Calculated properties

With DFT-LDA, we obtain for a Cl substitutional on Se in monoclinic In2SeS2 (Cc) (12.5% Cl-doped) a theoretical widest gap in the density of states around E_F of 1.143 eV and a theoretical E_gap (HOMO-LUMO) of 0.000 eV.
With PBE+D3(BJ), we obtain for a (010) slab of orthorhombic lithium carbide (LiC) (Immm) (12.1 Å thick film) (remark: doubtful: it includes the strain energy of another functional's geometry) a surface energy per unit area of 1.11 J/m^2.
Calculations on rhombohedral ordered InAl0.5Ga0.5O3 (R3) with DFT-LDA yield an enthalpy of formation of -2.34 eV/atom.
Calculations on Se substituting for P in Al2NP (C222) (under +0.8% of biaxial strain in the (110) plane (on the ordered crystal's own axes), 1 in 8) with SevenNet-0 (machine-learned potential) yield a substitution energy of -0.60 eV.
Calculations on a (111)-oriented cubic CaF2 surface (15.6 Å thick film) with DFT (PBEsol) yield an average nearest-neighbor distance of 2.343 angstrom, a film thickness t from the outermost nuclear positions of 14.12 angstrom and a shortest interatomic distance of 2.335 angstrom.
Calculations on a (11-20)-oriented trigonal AlIn2P2As surface (P3m1) (4.1 Å thick film) with DFT-LDA yield a theoretical minimum direct band gap of 1.913 eV.
Calculations on a (11-20) slab of trigonal calcium cadmium arsenide (CaCd2As2) (P-3m1) (8.9 Å thick film) with HSE06@PBE yield a theoretical minimum direct band gap of 0.884 eV.
Calculations on a (10-10) slab of hexagonal lithium thallium germanide (LiTlGe) (P6_3mc) (11.7 Å thick film) with DFT (PBEsol) yield a WF of 4.15 eV.
Calculations on a (11-20)-oriented trigonal Si2CGe surface (P3m1) (6.8 Å thick film) with DFT-LDA yield an average nearest-neighbor distance of 2.030 angstrom, a film thickness t from the outermost nuclear positions of 6.789 angstrom and a shortest interatomic distance of 1.762 angstrom.
Calculations on a (110)-oriented tetragonal SiS2 surface (I-42d) (11.4 Å thick film) with MS2 yield a CBM depth below vacuum of 4.18 eV.
Calculations on tetragonal Rb2SiBrI5 (I4mm) with HSE06@PBE yield a theoretical band gap E_g of 0.99 eV.
With r2SCAN+rVV10, we obtain for Cu substituting for Ni in NiMn (P4/mmm) (1 in 18) a density of states N(E) averaged over approximately E_F ± 0.4 eV of 0.619 states/eV per atom, a total spin magnetic moment of the cell of 0.004 Bohr magnetons and a largest local magnetic moment (spin contribution) of 3.323 Bohr magnetons.